DFT results

NH2 neutral loss (Ti(NH2)2⁻ → Ti(NH2)⁻, gas phase) | ωB97M-V//ωB97X-D3(BJ) (remark: not checked against measurements) | 0 K dissociation energy: 3.73 eV